Calculated properties

Compound, System, Functional, Remark, Result
product-complex minimum on the gas-phase potential energy surface for the protolysis Hf(CH3O)4 + CH3SH → Hf(CH3O)3(CH3S) + CH3OH, spin multiplicity 1, ωB97X-D3(BJ), -, Hf–O distance (bond broken in the reaction) 2.32 Å; Mayer bond order (MBO) of the Hf–O bond cleaved during the reaction 0.32; H–S distance (bond broken in the reaction) 3.84 Å; Mayer bond order (MBO) of the H–S bond cleaved during the reaction 0.00; Hf-S internuclear distance for the bond formed in going from reactants to products 2.49 Å; Mayer bond order for the hafnium–sulfur bond established in the course of the reaction 0.98
the reaction CH3OH* → CH3* + OH* on Al-terminated Ni2Al3(10-11), -, r²SCAN+rVV10//rev-vdW-DF2, not checked against measurements, reaction energy at infinite separation of the adsorbed species -2.39 eV
reaction of HF with Ge(OH)–OGeOH (model compound for GeO) that cleaves the Ge–O linkage in aqueous solution, "associative pathway, 3 additional explicit waters, etchant concentration 1 mol/L", ωB97M-V/C-PCM//B3LYP-D4, "this method missed its lab check; rough, as its top isn't a saddle", "free energy of activation ΔG_act (25 °C, max. rise from reactants or any prior minimum) 29.3 kJ/mol; common logarithm of the transition-state theory (TST) rate per bond per second in 1 molar etchant at 25 °C 7.7"
gaseous GeMe3(acac), name: (acetylacetonato)trimethylgermane, binary-encounter-Bethe (BEB) theory on Hartree-Fock orbitals with an ωB97M-V threshold, this method missed its lab check, maximum total EI cross section 25.7 Å²